Task: estimate the PET-OMAD-S (machine-learned potential) result for CaZnAgGa (F-43m, cubic).
Answer: polycrystalline shear modulus in the Voigt-Reuss-Hill approximation 5.11 GPa, VRH Young's modulus 14.90 GPa, second-order elastic constant C<sub>11</sub> 64.90 GPa, second-order elastic constant C<sub>12</sub> 54.00 GPa, second-order elastic constant C<sub>44</sub> 4.90 GPa and Poisson's ratio (Hill) 0.457